DFT results

S diffusion along the coincidence-site-lattice interface between Ru(0001) and N-terminated TiN(111), 16:13 coincidence cell, rotation angle 13.9°, TiN strained by 0.3% and 0.3% / GGA-PBEsol (remark: the same calculation in r2SCAN missed its lab check; an idealized interface) / S_Ru–V_Ru pair migration barrier along [2-1-10] 1.97 eV / S_Ru–V_Ru pair migration barrier along [01-10] 1.97 eV